Calculated properties

Ga2SeS (P-6m2, #187)
functional: PET-OMat-S+D3(BJ) (machine-learned potential)
cell volume per atom: 23.0 Å3/atom

high quartz (SiO2), under biaxial strain of -1.2% in the (10-10) plane
functional: mBJ
calculated energy band gap: 8.30 eV
expt.: unstrained SiO2 (quartz, P3121): band gap 9.0 eV (approximate)

TaSiC2 (Pm, #6)
functional: PET-OMAD-S (machine-learned potential)
E_form: 0.06 eV/atom

In4GaP5 (Cm, #8), under biaxial strain of +1.5% in the (010) plane
functional: LDA
cell volume per atom: 24.2 Å3/atom

BaSr2Ge3O9 (P4/mmm, #123)
functional: r²SCAN
E_form: -2.44 eV/atom

Al2Ga3P5 (I-4m2, #119)
functional: PBEsol
calculated energy band gap: 1.45 eV

cubic BaSnO3 (Pm-3m)
functional: PBE
remark: doubtful: it includes the strain energy of another functional's geometry
energy relative to the Imma phase: 0.01 meV per atom

KTiOSe (Pmm2, #25), under biaxial strain of -0.75% in the (100) plane
functional: SCAN
maximum atom-resolved spin moment: 0.887 μ_B

WMoS2Se2 (P-6m2, #187), uniaxial strain ∥ [1-100]: +1%
functional: LDA
cell volume per atom: 18.2 Å3/atom

SnPbSeTe (P21/m), -1.2% biaxial strain in the (100) plane
functional: PBEsol
maximum distance from Te to its first-shell neighbors: 3.198 Å
lattice strain perpendicular to the (100) planes: 0.922 %

CrOCl, sheet, biaxial in-plane strain ε = +2.4%
functional: revPBE
net magnetic moment μ: 1.00 μB per atom

GeSe2 (P-3m1, #164)
functional: r²SCAN+rVV10
cell volume per atom: 23.1 Å3/atom

Mo3Si5C8 (P3m1, #156), under biaxial strain of +1% in the (10-10) plane
functional: PW91
electronic density of states near the Fermi level (within about 0.4 eV): 0.403 states/eV per atom

HgZnSiSe4 (I-4, #82)
functional: MS2
calculated energy band gap: 1.51 eV

Ga4PAs3 (Pmm2, #25), using the Al4PAs3 cell parameters
functional: PBE
remark: without LO-TO splitting
highest Γ-point phonon frequency: 337 1/cm

Ga2AlSb3 (P3m1, #156)
functional: PET-MAD-S 1.6 (machine-learned potential)
minimum optical phonon frequency ω_min at the Γ point (imaginary modes negative): 30.00 1/cm